HSE06 gives Zn4Se2TeS [Pm] an enthalpy of mixing ΔH$_{mix}$ from the R3m end members Zn$_2$SeTe and Zn$_2$SeS of 17.15 meV/atom.